Calculated properties

## (100)-oriented CaIr2SiGe surface (P4/nmm), 8.3-Å-thick slab
r2SCAN-L results
remark: doubtful: it includes the strain energy of another functional's geometry
surface energy: 1.2 J/m2

## Li4Sn2S5O (Cm)
LDA results
calculated band gap: 1.7 eV

## La4CuO7 (C2/m)
HSE06 results
formation energy: -3.0 eV/atom

## Ni16CrIn15 (Fm-3m)
PBEsol+DMFT results
largest lasting moment of a d shell in the paramagnet: 4.156 μB
largest instantaneous moment of a d shell: 4.273 μB

## La7Ir3 (P6_3mc), neutral La vacancy (site 1 of 3), 40-site supercell
HSE06 results
density of states within about 0.4 eV of the Fermi level: 0.866 states/eV per atom

## Ni5PdFe2 (I4/mmm)
HSE06 results
density of states within about 0.4 eV of the Fermi level: 0.299 states/eV per atom
spin polarisation near the Fermi level: -35.84 %
largest spin moment on one atom: 3.574 μB

## (001)-oriented WVO4 surface (P-42_1m), 11.1-Å-thick slab
rMS-RPBEl results
remark: doubtful: it includes the strain energy of another functional's geometry
surface energy: 0.9 J/m2

## MnCo3 (R-3m)
PBEsol results
remark: doubtful
lattice constant a: 4.896 Å
lattice constant c: 17.77 Å
density: 9.386 g/cm³
mean distance to the nearest neighbour: 2.417 Å
shortest distance between two atoms: 2.411 Å